| crystal | theory | remark | result |
|---|---|---|---|
| loss of H⁺ and H2O from [Ba(OH)(H2O)7]⁺ to give [Ba(OH)2(H2O)5] in water | r2SCAN-D4/SMD//B3LYP-D4 with no outer waters and a literature proton hydration energy | the same calculation in ωB97M-V/SMD missed its lab check; the method's mean absolute error on like measurements is 4.0 log units | acidity constant pK_a at 25 °C 16.4 |
| acid ionization [ZrF(OH)3(H2O)2](aq) ⇌ H⁺(aq) + [ZrF(OH)4(H2O)]⁻(aq) | PBE0-D3(BJ)/SMD//B3LYP-D4 with 12 explicit outer waters | the same calculation in ωB97M-V/SMD missed its lab check; the method's mean absolute error on like measurements is 2.2 log units | acidity constant pK_a at 25 °C 2.8 |
| the aqueous equilibrium [Te(OH)6] ⇌ [TeO(OH)5]⁻ + H⁺ | r2SCAN-D4/SMD//B3LYP-D4 with no outer waters and a literature proton hydration energy | the same calculation in ωB97M-V/SMD missed its lab check; the method's mean absolute error on like measurements is 4.0 log units | acidity constant pK_a at 25 °C 8.8 |
| acid ionization [CoF3(H2O)3](aq) ⇌ H⁺(aq) + [CoF3(OH)(H2O)2]⁻(aq) | r2SCAN-D4/SMD//B3LYP-D4 with 12 explicit outer waters | the same calculation in ωB97M-V/SMD missed its lab check; the method's mean absolute error on like measurements is 2.6 log units; a species may have a lower form; a structure keeps a stray imaginary mode | acidity constant pK_a at 25 °C 7.2 |
| the aqueous equilibrium [Ga(OH)3(H2O)2] ⇌ [Ga(OH)4]⁻ + H2O + H⁺ | ωB97M-V/SMD//B3LYP-D4 with no outer waters and a literature proton hydration energy | this method missed its lab check; the method's mean absolute error on like measurements is 4.1 log units | acidity constant pK_a at 25 °C 1.3; ΔG°_rxn(25 °C) 7.4 kJ/mol |
| the aqueous equilibrium [WO(OH)3(H2O)2] ⇌ [WO(OH)4(H2O)]⁻ + H⁺ | ωB97M-V/SMD//B3LYP-D4 with 12 explicit outer waters | this method missed its lab check; the method's mean absolute error on like measurements is 1.6 log units | acidity constant pK_a at 25 °C 5.8; ΔG°_rxn(25 °C) 33.3 kJ/mol |
| loss of H⁺ and H2O from [MoO2(OH)(H2O)3]⁺ to give [MoO2(OH)2(H2O)] in water | ωB97M-V/SMD//B3LYP-D4 with no outer waters and a literature proton hydration energy | this method missed its lab check; the method's mean absolute error on like measurements is 4.1 log units | acidity constant pK_a at 25 °C -6.9; ΔG°_rxn(25 °C) -39.3 kJ/mol |
| acid ionization [MoCl(OH)3(H2O)2](aq) ⇌ H⁺(aq) + [MoCl(OH)4(H2O)]⁻(aq) | PBE0-D3(BJ)/SMD//B3LYP-D4 with 12 explicit outer waters | the same calculation in ωB97M-V/SMD missed its lab check; the method's mean absolute error on like measurements is 2.2 log units | acidity constant pK_a at 25 °C 4.8 |